Computed values

When cubic GaFeIrSc (F-43m) is calculated with BEEF-vdW (remark: doubtful; without LO-TO splitting), the top zone-centre optical mode is 267 cm^-1.
When monoclinic SnSiS₂Se₂ (C2) is calculated with DFT-LDA (remark: doubtful), the conduction-band effective mass is 0.52 mₑ.